Calculated properties

HSE12s predicts that V_{Mg}[0] (site 5 of 5) in hexagonal ScMg₁₅ in #187 (48-atom cell) has a DOS near EF (about ±0.4 eV) of 0.413 states/eV per atom.